First-principles data

We ran r2SCAN meta-GGA on the (112̄1) Ga1 I3 O9 surface in P6₃ and found that its surface energy γ is 0.6 J m-2.
When 8H-SiC is calculated with r2SCAN+rVV10 with independent particles and HSE06's gap, at 589 nm, the refractive-index anisotropy Δn at 589 nm (when below the direct energy gap) is 0.034 and the refractive index at 589 nm (for photon energies below the direct gap) is 2.57.
We ran r2SCAN meta-GGA on S1 Sc2 in P3̄m1 and found that its density is 3.26 g/cc, its ΔE vs. competing phases is 17 meV per atom, its cohesion energy is 5.06 eV/atom and its N(E_F) is 0.56 per eV per atom.
We ran DD-r2SCANH with spin-orbit coupling on Cs5 Ga3 Se7 in C2/m and found that its DD-r2SCANH minimum direct gap minus fundamental gap is 0.02 eV.